Simulation summary

PBEsol on rescaled r2SCAN geometries predicts that a freestanding 1.91 nm (110) film of ZrSi2 [Cmcm, #63] (atomic layers: 32, termination: Si on both faces, as-cut spacing to next Si layer: 0.37 Å) (remark: this method missed its lab check on elements' work functions) has an electron work function of 4.93 eV.
r²SCAN gives a free-standing 0.75 nm thick (101) film of CuAl2 [I4/mcm] (12 atomic layers, both faces Al-terminated and cut 0.34 Å above the next Cu layer, with 4.3 F atoms/nm² adsorbed in an ordered layer on the top face) (remark: this method missed its lab check on elements' work functions) an average work function of the top and bottom surfaces of 4.91 eV.